monoclinic LiCuAsP₃ in #7 was studied in r2SCAN+rVV10, where its mean atomic volume equals 17.4 Å³/atom.
TiMn in Pm-3m was studied in r²SCAN, where its mean atomic volume equals 13.9 Å³/atom.
Within r2SCAN+rVV10, Sr4BiO3 in R-3m is found to have a mean atomic volume of 20.9 Å³/atom.
orthorhombic Ca₂PbZr₃O₉ in #62 was studied in r²SCAN, where its mean atomic volume equals 13.3 Å³/atom.
rhombohedral MgPtH₂ in #166 was studied in r²SCAN, where its mean atomic volume equals 10.8 Å³/atom.
Sr4Ga10Ge13 in I-43m was studied in r²SCAN, where its mean atomic volume equals 22.4 Å³/atom.
cubic RbBiInCl₆ in #216 was studied in r²SCAN, where its mean atomic volume equals 34.4 Å³/atom.
rhombohedral MgNiSc₆O₁₂ in #148 was studied in r²SCAN, where its mean atomic volume equals 11.3 Å³/atom.
tetragonal V₆GaAs in #123 was studied in r2SCAN+rVV10, where its mean atomic volume equals 13.5 Å³/atom.
Within r²SCAN, tetragonal Li₂FeCoAs₂ in #115 is found to have a mean atomic volume of 15.0 Å³/atom.
monoclinic BaCaTaN₃ in #15 was studied in r²SCAN, where its mean atomic volume equals 16.4 Å³/atom.
Within r²SCAN, trigonal Re₃CO in #164 is found to have a mean atomic volume of 11.9 Å³/atom.
trigonal Nd₄Cd₁₅S₂₁ in #157 was studied in r²SCAN, where its mean atomic volume equals 26.3 Å³/atom.
Within r²SCAN, rhombohedral Ti₂Be₂C₃ in #166 is found to have a mean atomic volume of 8.7 Å³/atom.
monoclinic Na₂AgAuO₄ in #10 was studied in r²SCAN, where its mean atomic volume equals 13.1 Å³/atom.
Within r²SCAN, monoclinic Ba₂Fe₄OS₅ in #4 is found to have a mean atomic volume of 22.3 Å³/atom.
RuBeP in Pnma was studied in GGA-PBEsol, where its mean atomic volume equals 11.2 Å³/atom.
TiVSi4 in F222 was studied in GGA-PBEsol, where its mean atomic volume equals 13.1 Å³/atom.
hexagonal Re₃CN in #186 was studied in r²SCAN, where its mean atomic volume equals 11.2 Å³/atom.
Within r²SCAN, NaCl-type magnesium selenide is found to have a mean atomic volume of 20.5 Å³/atom.
Within r²SCAN, hexagonal ordered NiIn₀.₅Ga₀.₅ in #194 is found to have a mean atomic volume of 14.2 Å³/atom.
Within HSE, hexagonal Y₃O₂NS in #186 is found to have a mean atomic volume of 16.8 Å³/atom.
Within r2SCAN+U, triclinic Na₁₄Cu₇Ti₅Sn₂O₂₈ in #2 is found to have a mean atomic volume of 10.8 Å³/atom.
monoclinic Ag₃In₈Ga in #5 was studied in r²SCAN, where its mean atomic volume equals 23.4 Å³/atom.